Within WC, a (0 1 0) slab of bismuth orthotantalate (BiTaO4) (space group Cm, No. 8) (7.9 Å film) is found to have an electron affinity (EA) of 3.34 eV.
Within r²SCAN, a neutral Pt vacancy defect (Vac(Pt)) (next to 4 Co, 4 Ni and 4 Pt) in Co-Pt-Ni compound CoPt2Ni2 (space group I4mm, No. 107) (25-atom cell) is found to have a N(E) within ~0.4 eV of E_F of 0.993 states/eV per atom, a spin polarization P close to the Fermi level of -63.44 %, a total spin moment per cell of 21.36 μB and a maximum spin magnetic moment on a single atom of 2.164 μB.
A neutral O vacancy (6-fold site) in Ba2LaNbO6 (space group I4/m) (40-atom cell) was studied in HSE06, where its calculated largest energy gap near the Fermi level equals 2.926 eV, its calculated HOMO-LUMO energy gap ΔE_HL equals 0.000 eV and its maximum spin magnetic moment on a single atom equals 0.184 μB.
A Br atom occupying a S lattice site (Br(S)) (next to 3 Sn) in HfSnS2Se2 (space group C2/m, No. 12) (1 in 8) was studied in LAK (remark: doubtful: it includes the strain energy of another functional's geometry), where its substitutional energy equals 0.09 eV.
Within HSE06, a neutral S vacancy defect (Vac(S)) (6-fold site) in bismuth sulphide (Bi2S3) (space group P-1, No. 2) (30-atom cell) is found to have a calculated largest energy gap near the Fermi level of 0.241 eV and a calculated HOMO-LUMO energy gap ΔE_HL of 0.135 eV. Experiment gives undoped Bi2S3 (Pnma) a band gap of 1.3 eV (direct).
Within SevenNet-0 (machine-learned potential), HfZrTiNi4As2P2 (space group Pm, No. 6) is found to have an aggregate shear-wave velocity V_S of 2.541 km/s and a Debye temperature from elastic constants of 344.3 K.
A neutral H interstitial in CaMgSb2 (space group Pmmn) (32-atom cell, from the pure elements) was studied in r²SCAN (remark: doubtful: the cells may differ in a second way, such as a distortion that only some of them made, so their differences needn't come from the stated change), where its ΔE_f equals 0.69 eV.
Within optB86b-vdW, HfTiZnN (space group Cmcm) (remark: doubtful: it includes the strain energy of another functional's geometry) is found to have a formation enthalpy of -1.19 eV per atom.
Within r²SCAN, a neutral Zn vacancy defect (Va(Zn)) (4-fold site) in ZnV2O4 (zinc vanadium oxide) (space group R3m, No. 160) (28-atom cell, from the pure elements) is found to have a ΔE_f of 1.85 eV.
a Sn4OF6(0 1 0) slab (space group P212121, No. 19) (10.7 Å film) was studied in TASK, where its VBM depth below vacuum equals 6.04 eV.
Within PBEsol, SrIrIn2Ga2 (space group Pmma) is found to have a Debye temperature from elastic constants of 272.7 K.
Within HSE12, Si3GeC4 (space group Amm2) is found to have an electron effective mass m* of 0.35 m₀.